DFT results

* PdSr4O5 (C2/c), temperature: 300: Boltzmann equation in PET-MAD, on a structure that the potential relaxed and DFT didn't relative coherence contribution to the lattice thermal conductivity at room temperature (BTE, machine-learned potential) 12 %, relative weight of the four-phonon channel in the scattering of phonons that carry heat, from MLIP-based Boltzmann transport at room temperature 6 %, Λ50 at room temperature (phonon BTE, MLIP) 18.8 nm
* In2Y (Imma): DFT (r2SCAN) magnetic moment 0.0 μB/atom
* Tl2BaSe2 (P-3m1): r2SCAN+rVV10 ΔEf -1.2 eV/atom
* TiHg3GeF10 (P21): r2SCAN with independent particles and HSE06's gap, at long wavelengths long-wavelength birefringence in the independent-particle approximation 0.353, zero-frequency IPA refractive index n(0) 1.85
* CdK2Cl2F2 (I4/mmm): an optimally tuned hybrid with spin-orbit coupling computed band-gap energy 8.0 eV
* Ga(H2PO2)3 (R-3c): DFT (r2SCAN) ΔEf -1.2 eV/atom
* K4H3Cl (Pm-3m): hybrid DFT (HSE06) computed Eg^dir 4.39 eV
* KNbB2O6 (R-3): optB86b-vdW magnetic moment 0.0 μB/atom
* CaZn2P2 (P-3m1): HSE06+D3 computed band-gap energy 1.5 eV
* MoBa2Li2O6 (R-3m): DFT (r2SCAN) magnetic moment 0.0 μB/atom
* BiSrLiTe (I4/mmm): DFT (PBE) magnetic moment 0.0 μB/atom
* antifluorite sodium telluride: r2SCAN+rVV10 density 3.04 g cm⁻³, formation energy ΔEcp relative to the most competing phases -202 meV/atom, atomisation energy per atom 2.69 eV/atom [lab value: density 2.93 g/cm³ (fluorite, X-ray), cohesive energy 2.52 eV per atom (heats of formation)]
* CaTl2S2 (R-3m): r2SCAN+rVV10 ΔEf -1.2 eV/atom
* Y3Ru4Zn7 (Immm): r2SCAN, from the Fermi surface average plasma frequency ωp 2.90 eV
* Cu2Zr3 (I4/mmm): DFT (LDA) ΔEf -0.1 eV/atom
* In2ThLa5 (P4/mmm): DFT (PBEsol) ωln 7.5 meV, clean-limit London penetration depth 85 nm, superconducting coherence length in the clean limit 18 nm, relative spread of the superconducting gap Δk across the Fermi surface 22 %, λ × mean-squared phonon energy 93 meV²